Computed values

With r2SCAN+rVV10, we obtain for Ru(EtCp)2 adsorbed on bare β-Mo2N(001) (coverage 0.69 per nm², intact) (remark: partly dissociated, with a bond stretched by over 18%; the surface is metastable, as it has a lower form) a largest change in C–C bond distance upon adsorption of 0.057 Å.